Calculated properties

compound	space group	theory	electron effective mass [m_e]
rock-salt CsF	Fm-3m	GLLB-SC	0.44
alpha-lithium antimonide	-	TASK	0.29